Within DFT (PBEsol), WMo₂ (P3̄m1) is found to have a density of states within about 0.4 eV of the Fermi energy of 0.574 states/eV per atom. La₃ScGe₄Si₄ (C222) was studied in DFT (PBE) (remark: doubtful: the cell and its end members may not have kept one structure), where its enthalpy of mixing ΔH_mix from the I4̄m2 end members LaGeSi and ScGeSi equals 26.71 meV/atom. A neutral Al vacancy in Sc3AlN4 (C2/m) (32-atom cell, from the pure elements) was studied in WC (remark: doubtful: it includes the strain energy of another functional's geometry), where its formation energy equals 7.81 eV. Within PBE+D3, the (11-20) surface of InGaAlP3 (P3m1) (7.9 Å film) is found to have a calculated smallest valence-to-conduction band gap at the same k-point of 1.587 eV. Within TPSS, ordered Ta₀.₅Nb₀.₅N (P6̄m2) is found to have a density of states within about 0.4 eV of the Fermi energy of 0.183 states/eV per atom. AlB2-type zirconium boride (P6/mmm) was studied in PW91, where its density of states within about 0.4 eV of the Fermi energy equals 0.097 states/eV per atom. The (110) facet of AgBiO₂ (Pmc2₁) (t_film = 10.6 Å) was studied in DFT (PBE), where its surface energy per unit area equals 0.17 J m-2. A neutral hydrogen interstitial (Hᵢ) in M'-yttrium orthotantalate (pure-element reservoirs, 24-atom supercell) was studied in MACE-MPA-0 (machine-learned potential), where its formation energy equals 0.46 eV. ZnAl₂ (P3̄m1) ((0001) biaxial strain ε = -3% (a {111} plane of the underlying cubic structure)) was studied in RPBE, where its density of states within about 0.4 eV of the Fermi energy equals 0.357 states/eV per atom. The (001) surface of stishovite (SiO2) (P42/mnm) (6.7 Å film) was studied in HSE06@PBE, where its IP equals 8.24 eV. Measurements on SiO2 (amorphous) find an ionisation energy of 9.4 eV. Ge₅Si₇ (Cm) was studied in PET-OMat-S (machine-learned potential), where its polycrystalline shear modulus in the Voigt-Reuss-Hill approximation equals 53.84 GPa and its Young's modulus (Voigt–Reuss–Hill average) equals 129.7 GPa. Au₂CuSn₃ (P6̄m2) was studied in r2SCAN meta-GGA, where its lattice constant a equals 4.291 Å, its c equals 16.19 Å, its crystallographic density D_x equals 10.47 g/cm3, its avg. NN distance r_NN equals 2.716 Å and its mean nearest-neighbour (NN) distance of copper for a coordination number of 8 equals 2.697 Å. Within MACE-MPA-0+D3(BJ) (machine-learned potential), Ga₂Al₄P₂SbAs₃ (P1) is found to have a bulk modulus B of 83 GPa. The (010) facet of ordered TaAs₀.₅P₀.₅ (Imm2) (t_film = 8.6 Å) was studied in DFT (PBE), where its density of states within about 0.2 eV of the Fermi energy equals 0.661 states/eV per atom. Within DFT-LDA, an atomically thin sheet of ordered BiBr₁.₅I₁.₅ is found to have a calculated energy gap of 2.56 eV. Within DFT (PBEsol), a slab model of the (100) surface of indium monobismuthide (approximately 12 Å thick, with P on the outermost Bi sites) is found to have a workfunction of 4.29 eV. A neutral vacant tantalum site (VTa) (site 2 of 2) in ordered Ta₀.₇₅Nb₀.₂₅C (P6̄m2) (pure-element reservoirs, 32-atom supercell) was studied in MS2 (remark: doubtful: it includes the strain energy of another functional's geometry), where its formation energy equals 4.06 eV. Bi substituting for S (site 1 of 2) in Mg2SSe (P3m1) (1 in 8) was studied in r2SCAN meta-GGA, where its net spin magnetization integrated over the cell equals 1.003 μB and its largest single-site spin moment (m_max) equals 0.351 μB. Within DFT-LDA, a slab model of the (0001) surface of magnesium titanium trioxide (~9 Å thick) is found to have an electron affinity (EA) of 2.73 eV. Within DFT (PBE), an atomically thin sheet of hafnium(IV) selenide is found to have an electron affinity (EA) of 4.94 eV. The (111) facet of fcc gold (t_film = 9.4 Å) was studied in DFT (PBE) (remark: doubtful: it includes the strain energy of another functional's geometry), where its surface energy per unit area equals 0.66 J m-2. In the lab, Au (Fm-3m) shows a mean surface energy of 1.39 J/m² (at melting point). AuCuIn8 (C222) was studied in DFT (PBEsol), where its lattice constant a equals 6.192 Å, its lattice constant b equals 11.93 Å, its c equals 6.295 Å, its crystallographic density D_x equals 8.420 g/cm3, its avg. NN distance r_NN equals 2.733 Å and its shortest nearest-neighbor distance equals 2.714 Å. The (11-20) surface of CuPt-ordered GaAlAs2 (R3m) (6.0 Å film) was studied in HSE06@PBE, where its electron affinity (EA) equals 4.65 eV. Within DFT (PBE), the (112̄0) facet of CaTlScN₂ (R3m) (t_film = 3.4 Å) is found to have an IP of 3.00 eV. The (100) surface of Ti5NbN6 (C2/m) (4.5 Å film) was studied in DFT (PBEsol), where its avg. NN distance r_NN equals 2.049 Å, its slab thickness between the outermost nuclei equals 3.003 Å and its shortest nearest-neighbor distance equals 2.001 Å. Within DFT (PBEsol), neutral lead on the niobium site (PbNb) in BaPbNb₂O₆ (Fm3̄m) (30-site supercell) is found to have an average nearest-neighbor outward relaxation at the defect site of 0.232 Å and a maximum host-atom displacement Δr_max of 0.886 Å. Within DFT (PBE), lead incorporated on the indium sublattice (PbIn) in ScInSi₂O₇ (C2) (1 in every 4 substituted) is found to have a net spin magnetization integrated over the cell of 1 μB and a largest single-site spin moment (m_max) of 0.259 μB. Chlorine incorporated on the oxygen sublattice (ClO) (next to 3 Sn) in HfSnO₄ (P3̄m1) (1 in every 16 substituted) was studied in DFT (PBEsol) (remark: doubtful: it includes the strain energy of another functional's geometry), where its energy of substitution equals 2.02 eV. Within DFT-LDA, WSBr (F-43m) (remark: doubtful) is found to have a hole effective mass m_h* harmonically averaged over directions of 3.552 m_e. Within DFT (PBEsol), the (112̄0) facet of GaAlNP (R3m) (t_film = 6.9 Å) is found to have a calculated smallest valence-to-conduction band gap at the same k-point of 0.657 eV. The (101) facet of anti-ThCr2Si2-type La₂BiO₂ (t_film = 11.6 Å) was studied in DFT (PBE) (remark: doubtful: it includes the strain energy of another functional's geometry), where its surface energy per unit area equals 0.70 J m-2. TiTaSi4 (C2/m) was studied in DFT (PBEsol), where its V/N equals 14.3 Å³ per atom.